Simulation summary

gaseous Te(OiPr)2 (name: diisopropoxotellurium) was studied in ωB97M-V//ωB97X-D3(BJ), where its Te(5p) character of the attached electron's orbital at the anion's equilibrium geometry equals 90 %, its O(2p) character of the attached electron's orbital at the anion's equilibrium geometry equals 6 % and its root-mean-square radius of the excess electron's orbital at the optimized anion geometry equals 1.7 angstrom.